First-principles data

| Compound | Space group | Case | Functional | Volume [Å³/atom] |
|---|---|---|---|---|
| AgZn₂InSe₄ | I4̄2m | -4.5% (001) biaxial strain | PET-OMat-S+D3(BJ) (machine-learned potential) | 24 |